Computed values

When Cl_i in cubic La2O3 (chemical potentials referenced to the elemental phases) is calculated with HSE06 (remark: a lower state may be missing; not checked against measurements), the formation energy in the +1 charge state with the Fermi level at the valence band maximum is 0.23 eV. We ran rev-vdW-DF2 on an ordered monolayer of the carboxylic acid C13H23F3O2 (R-COOH → RCOO* + ½ H2, R = 12,12,12-trifluorododecyl) on clean Co(0001) (molecular coverage 3.17 nm⁻², 1 per periodic cell) (remark: this kind of calculation missed its lab check) and found that its film thickness from the topmost atom of the uncoated substrate to the topmost atom of the monolayer, ignoring hydrogen is 12.5 angstrom. When an O atom (bonded to 3 Ga; 2.52 Å from the defect) at interstitial H (charge -1; as H on metal; nearest metals Zn at 1.7 Å, Ga at 1.7 Å, Ga at 2.8 Å, Ga at 3.0 Å and Ga at 3.4 Å) in amorphous Ga-Zn oxide (Ga:Zn = 2:1) is calculated with HSE06 on r²SCAN geometries (remark: such values missed their lab check; a learned potential made the glass; usually not the lowest form at this charge), the nuclear quadrupole coupling constant C_Q of ¹⁷O is 4.40 MHz. When a Zn atom (bonded to 4 O; 3.88 Å from the defect) at an O vacancy holding one H (charge +1; as H on metal; the missing O was bonded to 1 In and 2 Ga; nearest metals Ga at 2.1 Å, In at 2.5 Å, Ga at 2.6 Å, Ga at 3.2 Å and Ga at 3.4 Å) in amorphous In-Ga-Zn-O (In:Ga:Zn = 1:4:1) is calculated with r2SCAN (remark: such values missed their lab check; a learned potential made the glass), the C_Q(⁶⁷Zn) is 28.6 MHz and the electric field gradient asymmetry parameter is 0.47. We ran HSE06 on the Ge_Y–N_O center in cubic Y2O3 (Ia-3) (charge +3, spin 1/2, on the Y site with 6 O at a mean 2.28 Å, about C1 symmetry, nucleus: N with 1 O at 1.35 Å, 1 Ge at 1.90 Å and 1 Y at 3.13 Å, part of the defect and with the most spin) and found that its atomic p spin population ρ_p (PAW sphere) is 0.473 electrons. We ran LAK on r²SCAN geometries on an O atom (bonded to 4 In at 2.09 to 2.29 Å) (the higher in coupling of 2 such) in amorphous In-Ga-Zn-O (In:Ga:Zn = 5:1:3) (quenched, defect-free, sample ID 6) (remark: such values missed their lab check; a learned potential made the glass) and found that its nuclear quadrupole coupling constant C_Q of ¹⁷O is 2.20 MHz. When P on C's site next to interstitial C in 4H-SiC (P63mc) (on the quasi-cubic site of C, net spin 1 μB at charge +2 and 0 μB at charge +1, in a metastable form at charge +1) is calculated with HISS (remark: the pair isn't bound at some charges; such barriers missed their lab check, and real ones can be far lower), the hole capture barrier E_b (classical, CCD, initial charge state q = +1) is 0.32 eV and the activation barrier for capture of a hole at charge +1, Marcus model is 0.42 eV. We ran PW6B95-D3(BJ)//ωB97X-D3(BJ) on the reaction Cu(acac) + CH3CH2I → Cu(C2H5)(acac)I in the gas phase (acac: acetylacetonate) (remark: the same calculation in ωB97M-V missed its lab check on activation energies; backside and radical paths weren't searched) and found that its activation enthalpy at 298 K relative to the separated reactants on the singlet surface is -36.0 kJ/mol. We ran r2SCAN on V migration by the vacancy mechanism in Mo2C (Pbcn) (on Mo's site, paired with a vacancy of Mo, axes a < c < b) (remark: not checked against measurements; a structure wasn't relaxed in its final electronic state) and found that its vacancy–solute binding energy, positive for attraction is -0.01 eV. When inward diffusion of N at the Mo/Si-terminated tetragonal MoSi2(110) surface (9.3 N/nm² (5/cell), weakest-bound adatom, surface → subsurface (≤ 2.15 Å deep), most stable site of each, rest on the surface) is calculated with BEEF-vdW + harmonic transition-state theory on rescaled rev-vdW-DF2 geometries and vibrations (remark: not checked against measurements; the layer reconstructs the surface, and other reconstructions may be lower; metastable, as a structure with another adatom moved lies lower; a whole plane shifted sideways, so it may depend on the slab's size), the log₁₀ k (T = 200 °C, k in s⁻¹) is 1.2, the log₁₀ k (T = 300 °C, k in s⁻¹) is 3.2 and the log₁₀ k (T = 400 °C, k in s⁻¹) is 4.7. When the bond-breaking step Ir(CH2CHCH2)3* → Ir(CH2CHCH2)2(CH2CHCH)* + H* on oxygen-precovered iridium (211), 7.7 O nm⁻² (periodic surface cell of 1.82 square nanometres) is calculated with rev-vdW-DF2, the C-H bond length in the transition state (breaking bond) is 1.50 angstrom, the ν_imag of the transition state (magnitude, slab frozen) is 739 1/cm, the net adsorbate charge at the transition state from Bader analysis is 0.26 e and the ZPVE correction to the forward barrier height is -0.15 eV. We ran r²SCAN+rVV10 on a single Bi adatom on bare CoSi2(111), ending in a Si-Co-Si trilayer and found that its distance to the closest Co atom at the transition state for the easiest surface hop is 2.66 angstrom, its vertical distance above the clean surface's outermost atom at the saddle of the minimum-barrier hop is 1.86 angstrom, its q_Bader at the saddle point of the easiest hop is 0.30 e and its absolute Hirshfeld spin moment of the adatom at the saddle point of the easiest hop is 0.00 Bohr magnetons. We ran rev-vdW-DF2 on Al(acac) adsorbed on Al/Ru-terminated RuAl(110) (acac: acetylacetonate) and found that its Bader charge on the adsorbate (net) is 1.06 e, its work function change upon adsorption at one adsorbate per 1.01 nm² is -1.33 eV and its highest harmonic wavenumber of the adsorbate is 3119 1/cm. We ran RPBE + defect scattering theory on F at a vacancy of Ru near Ru on Al's site in Ru2Al3 (I4/mmm) (replacing one 2a Al atom) (remark: not checked against measurements) and found that its Δρ_0,avg/c in the dilute limit is 87.1 μΩ cm per at.%. We ran HSE06+D3(BJ)//r²SCAN+rVV10 on Sb_6 cluster on 1L-MoSe2 (most favorable adsorption geometry found, cluster unreacted with the surface) (remark: the same calculation in r2SCAN+rVV10 missed its lab check) and found that its binding energy per atom relative to isolated adatoms (positive = bound) is 2.07 eV, its energy released per atom on forming the adsorbed cluster from free gas-phase atoms (positive if exothermic) is 2.56 eV and its energy to split into supported clusters of 4 and 2 atoms is 1.50 eV. When SiH2Cl adsorbed on Si-terminated tetragonal WSi2(112) precovered with 4.8 CH3 per nm² (1.24 nm² cell) is calculated with optB88-vdW//rev-vdW-DF2 (remark: the same calculation in rev-vdW-DF2 missed its lab check on clean surfaces; the surface itself rearranges; the layer rearranges into a higher form than its reference, and a lower one may exist), the formation energy relative to SiH4(g), HCl(g) and H2(g) is -0.95 eV and the change in adsorption energy relative to the clean surface (positive = weaker binding) is 0.81 eV.